DFT results

According to r2SCAN+rVV10, MgSb2F12 [C2] has a mean phonon frequency (Mg) of 326 cm-1, a mean phonon frequency (Sb) of 244 cm-1 and a mean phonon frequency (F) of 334 cm-1. At the DFT (r2SCAN) level, SrBPO5 [P3121] shows a mean phonon frequency (Sr) of 128 cm-1, a mean phonon frequency (B) of 837 cm-1, a mean phonon frequency (P) of 650 cm-1 and a mean phonon frequency (O) of 538 cm-1. At the r2SCAN+rVV10 level, Mg3Ga2Se6 [R3] shows a mean phonon frequency (Mg) of 256 cm-1, a mean phonon frequency (Ga) of 172 cm-1 and a mean phonon frequency (Se) of 141 cm-1. According to r2SCAN+rVV10, Sr2MgSb2 [Cmc21] has a mean phonon frequency (Sr) of 103 cm-1, a mean phonon frequency (Mg) of 214 cm-1 and a mean phonon frequency (Sb) of 100 cm-1.